[HSE06 (partly with r2SCAN force constants) + T-matrix] 4H-carborundum (P6_3mc), substitutional fluorine impurity at the carbon site, 4H crystal, -1 charged defect, F relaxes away from the C h-site (remark: not checked against measurements; the defect's scattering is probably a little low; a weak resonance can come from the cell's size; from a small supercell, whose images affect the defect strongly): phonon frequency at the scattering resonance = 4.7 THz